First-principles data

regular Si-Si bond with added 2 F near the interface of SiO2 on Si(001) (model 2), in the silicon, 1.9 Å away from interface 1 by TASK (remark: one site in one model; shallow levels aren't counted) => most stable charge state over the full Si bandgap 0.00 e
F-decorated Si dangling-bond defect (two Si-Si back bonds, one Si-O back bond) close to the Si(001)-Al$_{2}$O$_{3}$ interface, 0.6 Å into the silicon from its lower (001) interface with Al$_{2}$O$_{3}$ (interface 2) by DFT-HSE06 (remark: one site in one model; shallow levels aren't counted; a lower structure may be missing) => most stable charge state over the full Si bandgap 0.00 e
Si dangling bond (backed by two Si and one O) with added H near the interface of HfO2/nitrided SiO2 on Si(001), distance from interface 1 0.4 Å, within Si, upper (001) face adjoining SiO$_{2}$ by HISS (remark: one site in one model; shallow levels aren't counted; a lower structure may be missing) => most stable charge state over the full Si bandgap 0.00 e
Si$_{4}$O$_{5}$N$_{2}$ on (001)-oriented Si, Si dangling bond (backed by three Si, a centre of the Pb family) with P in place of the Si near the interface, in the silicon, 0.9 Å away from interface 1 by DFT-HSE06 (remark: one site in one model; shallow levels aren't counted) => most stable charge state over the full Si bandgap 0.00 e
dangling bond on an N atom bonded to two Si, near the Si$_{3}$N$_{4}$–Si(001) interface, a-Si$_{3}$N$_{4}$ side of interface 1, d = 4.4 Å by DFT-r2SCAN (remark: one site in one model; shallow levels aren't counted) => most stable charge state over the full Si bandgap -1 e
N substituting for the Si atom at a dangling-bond site (three Si back bonds) near the HfO$_{2}$/Si(001) interface, distance from interface 1 0.6 Å, within Si, upper (001) face adjoining HfO$_{2}$ by DFT-r2SCAN (remark: one site in one model; shallow levels aren't counted) => most stable charge state over the full Si bandgap 0.00 e